Simulation summary

Task: estimate the DFT (PBEsol) result for Y₂Se₃ (space group P2₁/m, no. 11) (using the Bi₂Se₃ cell parameters).
Answer: theoretical smallest direct gap 1.516 eV

Task: estimate the rSCAN result for TiGe₃C₄ (space group P3m1, no. 156) (using the TiSi₃C₄ cell parameters).
Answer: theoretical smallest direct gap 1.755 eV

Q: What does vdW-DF-cx give for B₅N₂P₂As (space group I4̄m2, no. 119) (-1% [001] uniaxial strain)?
A: The theoretical smallest direct gap is 0.281 eV.

Task: estimate the HSE06 hybrid DFT result for RaCd₂Sb₂ (space group P3̄m1, no. 164).
Answer: theoretical smallest direct gap 0.467 eV

Q: What does r2SCAN meta-GGA give for Sc₃GaAl₂N₆ (space group P3̄m1, no. 164) (using the Sc₃InAl₂N₆ cell parameters)?
A: The theoretical smallest direct gap is 2.388 eV.

Task: estimate the HSE06 hybrid DFT result for YAuS₂ (space group R3̄m, no. 166).
Answer: theoretical smallest direct gap 3.606 eV

Task: estimate the HSE06 hybrid DFT result for Li2ClI (space group I-42d).
Answer: theoretical smallest direct gap 5.507 eV

Experimentally, Al2O3 (α, R-3c) has a band gap of 8.8 eV (300 K).
Task: estimate the DD-r2SCANH result for Al₂O₃ (space group R3m, no. 160).
Answer: theoretical smallest direct gap 8.005 eV

Task: estimate the HSE06 hybrid DFT result for Mg₂AgGaTe₄ (space group I4̄2m, no. 121).
Answer: theoretical smallest direct gap 2.123 eV

Q: What does HSE06 hybrid DFT give for GaAl₂PAs₂ (space group I4̄m2, no. 119) ((001) plane strained biaxially by +2.4%)?
A: The theoretical smallest direct gap is 1.890 eV.

Task: estimate the DD-RSH-CAM result for Cu₂SnBr₆ (space group R3̄, no. 148) (under 4 GPa).
Answer: theoretical smallest direct gap 2.762 eV

Q: What does r2SCAN meta-GGA give for Na₃In₂GaO₆ (space group P3̄1m, no. 162) (+2% strain along the [0001] axis, no transverse cell relaxation)?
A: The theoretical smallest direct gap is 2.794 eV.